Simulation summary

* H-covered AlN(0001), reaction AlCH3(g) + H* → AlH(CH3)* (insertion in a surface bond) at a surface Al atom, H on three top atoms in four, 1.00 nm² cell: r2SCAN+rVV10 TS distance between the two Al atoms that become bonded 2.78 angstrom, transition-state interatomic distance of the Al–H bond made in the reaction 1.60 angstrom, TS bond length of the Al–H bond that is cleaved 3.12 angstrom, lower bound on the imaginary mode frequency at the first-order saddle point 163 cm⁻¹